Task: estimate the r2SCAN+rVV10 result for the etch step (*C)3CH + CF3(g) → (*C)3C• + CHF3(g) (CF3• taking H) on 1 ML H on diamond(111), i.e. one H atom per top-layer C atom (0.88 nm² supercell) (remark: its k-points omit Γ, so the gap may be too wide).
Answer: vacuum-referenced highest occupied eigenvalue of the slab prior to the step -3.98 eV, energy of the lowest unoccupied state of the initial slab, referenced to vacuum -0.59 eV and top of the slab's occupied states relative to vacuum at the end of the step, with any evolved gas removed -4.11 eV

Task: estimate the rev-vdW-DF2 on r2SCAN+rVV10 geometries result for the reaction Si-O + CH3OH → Si-OCH3 + H-O of one molecule with one Si-O bond in HfSiO4 (amorphous) (attack at Si with 4 O nearest neighbors, breaking a typical 1.66 Å bond to O, which has 1 Si and 2 Hf neighbors and bond angles of 100° and 101° with that bond) (remark: the same calculation in r2SCAN+rVV10 missed its lab check on reaction energies; a learned potential made the glass; other bonds change too; the search is unsure in glasses with a metal).
Answer: ΔEr with respect to the isolated gas molecule and the empty glass host (exothermic if < 0) 0.95 eV

Q: What does PBE0-D3(BJ)//ωB97X-D3(BJ) give for an intermediate in the insertion reaction ZrF4 + SiF2 → Zr(SiF3)F3 in the gas phase (in the singlet state, with the new bonds and those yet to be cleaved) (remark: not checked against measurements)?
A: The H − H(separated reactants) at 298 K is -69.7 kJ/mol.

Q: What does r2SCAN molecular dynamics give for the N primary knock-on atom (PKA) in hexagonal GaN (space group P63mc, hexagonal) (wurtzite, coordinated by 4 Ga, 192-atom supercell at 0 K, recoil direction about 3° from [11-20] and 38° from the direction to a bonded neighbor, impact parameter 0.2 Å with the N atom 3.2 Å ahead)?
A: The highest kinetic energy reached by any atom except the primary knock-on atom after a recoil of 11.9 eV is 1.1 eV, the highest kinetic energy reached by any atom except the primary knock-on atom after a recoil of 15.7 eV is 1.3 eV and the highest kinetic energy reached by any atom except the primary knock-on atom after a recoil of 17.2 eV is 1.4 eV.

Q: What does LAK on r2SCAN geometries give for a Ga atom (bonded to 5 O; 2.59 Å from the defect) at interstitial H (charge +1; as a hydroxyl; nearest metals Ga at 2.3 Å, Ga at 2.5 Å, Zn at 2.6 Å, Ga at 2.6 Å and Zn at 3.1 Å) in amorphous GaZnO_x (Ga/Zn = 5/1) (remark: such values missed their lab check; a learned potential made the glass)?
A: The C_Q(⁷¹Ga) is -10.7 MHz.

Q: What does DFT-HSE06 give for Si-site Fe in zinc-blende GeSi (an ordered alloy, charge -2, spin 2, about Td symmetry, nucleus: Si with 4 Ge at 2.39 to 2.41 Å, 7.87 Å from the atom with the most spin, mean of 12 alike) (remark: the isotropic part lacks core polarization)?
A: The ²⁹Si A-tensor principal component of least magnitude is -0.83 MHz, the intermediate-magnitude principal value of the ²⁹Si hyperfine tensor is -0.85 MHz and the silicon-29 hyperfine interaction along the principal axis of strongest coupling is -1.61 MHz.

Q: What does r2SCAN with HSE06 band edges give for a Co interstitial defect in tetragonal O4SnZn2 (space group P4122, tetragonal) (remark: a lower state may be missing; less sure for a partly filled d or f shell; a charge may not be stable; an unsure finite-size correction; the carriers may be the host's own; the host's gap may be too narrow; the guest may have taken a host atom's site)?
A: The (4+/3+) thermodynamic transition level above the valence band edge is 0.21 eV and the (4+/3+) thermodynamic transition level below the conduction band edge is 3.06 eV.

Q: What does RPBE//rev-vdW-DF2 give for AlH2Cp(ads) → AlH2(ads) + C5H5(ads) on Al/Rh-terminated RhAl (110) (remark: an adsorbate's ring lies on the surface, and has nearly left its metal)?
A: The transition-state energy relative to the adsorbed reactant is 0.24 eV.

Q: What does RPBE//r2SCAN+rVV10 give for the etch step *RuBr + *Br → RuBr2(g) (the Ru is an adatom, and takes Br from the terrace) on RuAl(110) with 1.0 Br per nm² on its terrace (surface unit cell of 1.00 nm²) (remark: not checked against measurements; its electronic state is in doubt; r2SCAN+rVV10's magnetism here may be an artefact)?
A: The reaction energy excluding product desorption is 0.30 eV.

Q: What does DD-r2SCAN give for C on O's site in monoclinic ZrO2 (space group P21/c) (on the O site with 3 Zr neighbours at a mean 2.09 Å, net spin 1 μB at charge +5 and 0 μB at charge +4, in a metastable form at charge +4) (remark: it has rearranged away from the named sites; one charge is never the lowest (negative U); the host also self-traps holes; such values missed their lab check)?
A: The vertical emission energy for radiative capture of a hole by the defect in charge state +4 is 1.27 eV and the vertical valence-band-to-defect transition energy, initial charge +5 is 4.82 eV.

Q: What does DFT-r2SCAN give for B-site Nb in monoclinic Al7BN8 (space group Cm, monoclinic) (ordered alloy) (remark: the spin is unsure)?
A: The on-site magnetic moment of Nb in the -1 charge state, integrated over the PAW sphere is 1.72 μ_B.

Task: estimate the DFT-r2SCAN result for a Zn atom (neighbours O at 1.90, 1.96 and 2.00 Å; H at 1.67 Å; nearest metal Zn at 3.01 Å; 1.67 Å from the defect) at interstitial H (charge -1; as H on metal; nearest metals Zn at 1.7 Å, Zn at 1.8 Å, Zn at 2.7 Å, Zn at 3.0 Å and Zn at 3.3 Å) in amorphous GaZnO_x (Ga/Zn = 1/2) (remark: such values missed their lab check; a learned potential made the glass; usually not the lowest form at this charge; includes a lasting rearrangement of the glass).
Answer: nuclear quadrupole coupling constant C_Q of ⁶⁷Zn -10.5 MHz and asymmetry ηQ of the quadrupole coupling tensor 0.81

Q: What does DFT-r2SCAN give for an H atom (of a hydroxyl; nearest O at 0.974 and 1.91 Å; its O has Ga at 1.88 Å (which has 4 O), In at 2.10 Å (6 O)) at interstitial H (charge -1; as a hydroxyl; nearest metals Ga at 2.5 Å, Ga at 2.6 Å, In at 2.8 Å, Ga at 2.8 Å and Ga at 3.6 Å) in amorphous oxide with a metal composition of In:Ga:Zn = 1:4:1 (remark: such values missed their lab check, which had only other elements; a learned potential made the glass; metals trap two of the electrons, and in HSE06 such forms are almost never as stable as charge +1)?
A: The ²H C_Q is 0.261 MHz and the asymmetry ηQ of the quadrupole coupling tensor is 0.09.

Task: estimate the r2SCAN+rVV10 result for the band of the skeletal bend at Mo bonded to five C and O (mixed with the skeletal bend at C bonded to Mo and O; 2 modes per cell) at the reacting site after the step Mo(CO)6 → Mo(CO)5* + CO on α-cristobalite SiO2(101) surface with 4.9 single silanol groups per nm² (1.6 nm² supercell) (remark: such values missed their lab check in r2SCAN+rVV10; the product may have lower forms).
Answer: lowest harmonic normal-mode frequency within the band 614 cm-1 and highest harmonic frequency in the band 644 cm-1

Task: estimate the DFT-r2SCAN result for an Ag interstitial defect in monoclinic Al7N8Sc (space group Cm, monoclinic) (ordered alloy) (remark: the spin is unsure; a lower state may be missing).
Answer: N_unpaired (q = +3) 0.0, N_unpaired (q = +2) 1, N_unpaired (q = +1) 0.0, N_unpaired (q = -1) 0.0 and on-site magnetic moment of Ag in the +2 charge state, integrated over the PAW sphere 0.25 μ_B

Q: What does RPBE on rescaled r2SCAN geometries give for one additional H atom incorporated in an amorphous Ti42C17N41 matrix (mean across supercells, equilibrium occupancy θ = 0.5 at the most stable site, ideal H2 gas) (remark: not checked against measurements; a learned potential made the glass)?
A: The log₁₀ P (gas pressure P in bar) at 25 °C is -0.1, the log₁₀ P (gas pressure P in bar) at 100 °C is 1.3 and the log₁₀ P (gas pressure P in bar) at 400 °C is 3.9.

Task: estimate the HSE06-D3(BJ)//r2SCAN+rVV10 result for the etch step *AlF2 + *O + HF(g) + H2O(g) → *AlF2-F + *O-H + H2O(g), where F is shared with Al (HF splitting its H-F bond over AlF2 and O, with H2O as the proton's relay) on a-Al2O3 with a surface fluorine concentration of 7.2 at./nm² (site with one Al initially bonded to two F (1.65, 1.72 Å) and two O (1.79, 1.82 Å), cell area 1.11 nm²) (remark: one patch of a glass that a learned potential made; one site of one small amorphous model; the surface is metastable, as it has a lower form).
Answer: computed electronic gap of the starting thin slab model, counting surface states 5.53 eV, vacuum-referenced highest occupied eigenvalue of the slab prior to the step -9.30 eV and energy of the lowest unoccupied state of the initial slab, referenced to vacuum -3.77 eV

Q: What does LAK on r2SCAN geometries give for an O atom (bonded to 3 In; to 3 In and 1 Zn without the defect; 2.42 Å from the defect) at an O vacancy (charge +2; the missing O was bonded to 3 In and 1 Zn; nearest metals In at 2.2 Å, In at 2.4 Å, In at 2.4 Å, Zn at 2.9 Å and Ga at 3.5 Å) in amorphous oxide with a metal composition of In:Ga:Zn = 2:1:1 (remark: such values missed their lab check; a learned potential made the glass; includes a lasting rearrangement of the glass)?
A: The ¹⁷O QCC (C_Q) is 5.63 MHz.

Q: What does r2SCAN on HSE06 geometries give for the complex formed by a B-on-N antisite defect and a B-on-N antisite defect in hexagonal BN (at the measured lattice, charge +1, spin 1/2, about Cs symmetry, nucleus: N with 3 B at 1.33 to 1.44 Å, 2.73 Å from the atom with the most spin)?
A: The ¹⁴N nuclear quadrupole coupling constant is -1.17 MHz and the net spin within the atom's Voronoi cell is 0.091 electrons.

Task: estimate the RPBE//rev-vdW-DF2 result for the reaction Ni(iPr-amd)2* → Ni(CH3CH(CH2)NC(CH3)NCH(CH3)CH3)(iPr-amd)* + H* on Al/Ni-terminated NiAl(110) precovered with 4.9 C2H5 per nm² (1.64 nm² cell, iPr-amd: N,N'-diisopropylacetamidinate) (remark: the barrier may be too high, as the path starts above the reactants' lowest state; the clean surface was searched harder than the layer; it binds differently on the clean surface).
Answer: difference in gas-referenced transition-state energy between the covered and clean surfaces (covered − clean) 1.84 eV

Q: What does r2SCAN on r2SCAN+rVV10 geometries give for a surface Zn atom (bonded to 3 O, and to O of the adsorbate; level with the adsorbate-free surface's top heavy atom; one of 4 alike) beside the adsorbed product of the step Ti(OiPr)4 → Ti(OiPr)3* + OiPr* on bare wurtzite ZnO(10-10) surface (adsorption density 0.75 nm⁻²) (remark: the product may have lower forms)?
A: The ground-state partial charge on Zn from Bader analysis is 1.28 e, the final-state Bader charge of Zn, including the core-hole charge is 1.87 e and the spread of the Zn 2p3/2 initial-state shifts across like atoms (highest minus lowest) is 0.50 eV.

Q: What does DFT-r2SCAN give for an O atom (bonded to 3 In and 1 Ga; 2.48 Å from the defect) at an O vacancy holding one H (charge -1; as H on metal; the missing O was bonded to 3 In and 1 Ga; nearest metals Ga at 1.9 Å, In at 2.4 Å, In at 2.6 Å, In at 2.7 Å and In at 3.1 Å) in amorphous InGaO_x (In/Ga = 1/1) (remark: such values missed their lab check; a learned potential made the glass; it may ionize in a larger cell; metals trap two of the electrons, and in HSE06 such forms are almost never as stable as charge +1; includes a lasting rearrangement of the glass; the sign means little, as η is near 1)?
A: The ¹⁷O QCC (C_Q) is -2.80 MHz and the asymmetry ηQ of the quadrupole coupling tensor is 0.95.

Task: estimate the r2SCAN molecular dynamics result for the recoil ejection of HfF3 from the surface of fluorinated monoclinic HfO2(001) with 7.6 bridging F per nm², then modified by replacing O with 2 F at 0.9 per nm² (outward-normal kick to the whole HfF3 group incl. shared ligands, 4 Hf-O and 3 F-Hf bonds to the surface, Hf 2.30 Å below the highest atom, 1.06 nm² cell, 0 K, one trajectory, 23.94 eV recoil) (remark: may be off, as the trajectory didn't conserve energy well).
Answer: potential energy gain after 276.93 fs 16.61 eV

Task: estimate the LAK on r2SCAN geometries result for an O atom (bonded to 3 In and 1 Zn; 3.84 Å from the defect) at an O vacancy (charge +2; the missing O was bonded to 2 In and 2 Zn; nearest metals In at 2.4 Å, In at 2.4 Å, Zn at 2.6 Å, Zn at 3.4 Å and Zn at 3.5 Å) in amorphous oxide with a metal composition of In:Ga:Zn = 2:1:3 (remark: such values missed their lab check; a learned potential made the glass).
Answer: ¹⁷O QCC (C_Q) 2.09 MHz

Q: What does B3LYP-D4/C-PCM give for TS2 (Si–N bond cleavage, SiCN model cluster Si(NH2)3-N(CH3)SiH3, aqueous HF + H3O⁺ etchant) (3 further explicit waters, etchant at 1 mol/L, its parts already together, associative path; at this point: 2 H transfers)?
A: The length of the Si–N bond to the leaving group is 1.725 Å and the absolute value of the imaginary frequency is 606 cm-1.

Task: estimate the DFT-PBEsol result for the complex formed by S-site C and a vacant W site in 2H-S2W (space group P63/mmc, hexagonal) (2H polytype, at the measured lattice, charge 0, C1 symmetry, local vibrational mode: the highest of 6).
Answer: harmonic wavenumber 818 cm-1

Q: What does DFT-r2SCAN give for a Ga atom (bonded to 5 O; 3.92 Å from the defect) at an O vacancy (charge 0; the missing O was bonded to 1 In and 2 Ga; nearest metals Ga at 1.4 Å, In at 1.7 Å, Ga at 2.6 Å, Ga at 3.5 Å and Ga at 3.5 Å) in amorphous InGaO_x (In/Ga = 1/5) (remark: not checked against measurements; a learned potential made the glass; includes a lasting rearrangement of the glass; with the core hole its sign may differ)?
A: The Ga 1s BE shift (initial state only) vs. mean Ga BE of the defect-free film is 0.01 eV and the change in the atom's initial-state Ga 1s binding energy on introducing the defect is -0.01 eV.

Task: estimate the LAK on r2SCAN geometries result for an O atom (bonded to 1 Ga and 3 Zn; 3.97 Å from the defect) at an O vacancy with one H 2.3 Å away (charge -1; as H on metal; the missing O was bonded to 1 Ga and 3 Zn; the metals nearest to the vacant site are Zn at 1.3 Å, Ga at 1.5 Å, Zn at 2.0 Å, Zn at 2.4 Å and Zn at 3.5 Å) in amorphous GaZnO_x (Ga/Zn = 1/5) (remark: such values missed their lab check; a learned potential made the glass; metals trap two of the electrons, and in HSE06 such forms are almost never as stable as charge +1).
Answer: ¹⁷O QCC (C_Q) 4.56 MHz

Q: What does DFT-r2SCAN give for the complex formed by a C-on-Si antisite defect and Si-site Ga in 4H-CSi (space group P63mc, hexagonal) (4H polytype, charge 0, Cs symmetry, local vibrational mode: the 3rd highest of 3, mostly of atoms other than the defect's C, in a phonon gap) (remark: its lab check passed, but had no case like this)?
A: The harmonic wavenumber is 662 cm-1, the ω_harm (¹²C → ¹³C at the defect's C) is 661 cm-1 and the harmonic frequency with one ¹²C atom 1.69 Å from the defect's C replaced by ¹³C is 651 cm-1.

Q: What does RPBE//rev-vdW-DF2 give for SiH3SiH2 adsorbed on the Si-terminated Mo3Si(110) surface precovered with 8.9 Si atoms/nm² (1.35 nm² surface supercell) (remark: the same calculation in rev-vdW-DF2 missed its lab check on clean surfaces; an adsorbate has partly split)?
A: The adsorption energy difference from the bare surface (positive if weaker) is 0.80 eV.

Q: What does r2SCAN+rVV10 give for the reaction OH* + H* → O* + H2(g) (elimination from an adsorbed fragment; the group's H leaves with the other site's H) at two neighbouring top atoms (In-OH and In-H) on otherwise H-terminated InN(0001) (H on 3 of every 4 surface atoms, 1.30 nm² slab cell) (remark: the surface rearranged as it relaxed)?
A: The d(H–H) at the TS (bond formed) is 0.88 Å, the transition-state interatomic distance of the O–H bond broken in the reaction is 1.48 Å, the transition-state interatomic distance of the In–H bond broken in the reaction is 2.09 Å and the lower bound on the imaginary vibrational wavenumber of the transition state is 816 cm-1.

Task: estimate the LC-ωPBE-D3(BJ)/SMD//B3LYP-D4 result for rupture of the Al-N linkage in the Al(NH2)2(NH3)-NHAl(NH2)2(NH3) cluster (a model of AlN) by H2O2 with its O-O bond intact, in water (3 additional explicit water molecules, 1 M etchant, alternative to the lowest pathway found, incoming group binds to the metal first) (remark: this method missed its lab check; the metal has fewer neighbors than in many solids, so may react far more easily than its film; the metal may hold too few waters; ωB97M-V's barriers on metals are below measured ones; forms with a further bridge, which can be much lower, were left out).
Answer: Gibbs energy of activation at 25 °C taken as the largest increase from the reactants or any preceding minimum 59.8 kJ/mol